{"compound": "amorphous SiO2 with 4.1×10¹⁴ OH/cm²", "system": "reaction O-H* + Sn(NMe2)4 → O-Sn(NMe2)3* + HNMe2 (first ligand exchange), 1.45 nm² supercell", "method": "RPBE//r²SCAN+rVV10", "remark": "r2SCAN+rVV10 missed its lab check on barriers; no saddle was found; one patch of a glass that a learned potential made; the barrier from the intact adsorbed state is unknown", "overall energy barrier including desorption (largest rise from any state to a later one) [eV]": 0.00}
{"compound": "fluorinated monoclinic HfO2(-111), with 18.3 F per nm²", "system": "ligand transfer F* + BCl3 → Cl* + BFCl2, which hands Cl to a top Hf atom (originally bonded to 5 F and 3 O), 1.31 nm² cell", "method": "RPBE//r²SCAN+rVV10", "remark": "r2SCAN+rVV10 missed its lab check on barriers; a lower path may exist; a surface atom is also pulled from its site; the product has a lower form; the starting site has a lower form; the surface is metastable, as it has a lower form", "overall barrier including desorption (largest rise from any state to a later one) [eV]": 0.84}